r2SCAN-L predicts that a (010) thin film of TiCoAl₄ (about 10 Å thick (on the ordered crystal's own axes), with Pt for the outermost Al) has an electronic density of states near the Fermi level (within about 0.2 eV) of 0.719 states/eV per atom.